First-principles data

ωB97M-V//r²SCAN+rVV10 predicts that acetic acid adsorbed on amorphous SiO2 with 4.1 OH per nm² (1.45 nm² cell) (remark: not checked against measurements; one patch of a glass that a learned potential made; the slab has a lower form) has a molecular adsorption energy (negative if bound) of -1.06 eV. optB88-vdW//r²SCAN+rVV10 predicts that bis(2,4-dimethylpentadienyl)ruthenium adsorbed on a full inhibitor layer of (dimethylamino)trimethylsilane (bound by SiMe3(NMe2) → SiC5H14N* + ½ H2; 1.9 per nm²), less one molecule per cell, on clean Ru(0001) surface (1.57 nm² cell) (remark: not checked against measurements; the inhibitors move aside, over an unknown barrier) has a molecular adsorption energy (negative if bound) of -1.63 eV. r²SCAN+rVV10 gives dicarbonyl(methylcyclopentadienyl)(nitrosyl)molybdenum adsorbed on a full inhibitor layer of butanethiol (bound by BuSH → C4H9* + S* + ½ H2; 2.7 per nm²) on bare W(110) (1.48 nm² cell) (remark: not checked against measurements) a molecular adsorption energy (negative if bound) of -0.79 eV. r²SCAN+rVV10 predicts that bis(ethylcyclopentadienyl)ruthenium adsorbed on a full inhibitor layer of (dimethylamino)trimethylsilane (bound by SiMe3(NMe2) + H* → SiC3H9* + C2H7N; 2.0 per nm²) on β-Si3N4(0001) slab carrying 6.0 OH and 6.0 NH surface groups per nm² (1.50 nm² cell) (remark: not checked against measurements; the slab has a lower form) has a molecular adsorption energy (negative if bound) of -0.64 eV.